Calculated properties

GGA-PBEsol run on LaAuS2 (Pbcm), point defect As(S) (5-fold site), 1 out of 16 (remark: doubtful) finished: energy of substitution = 2.54 eV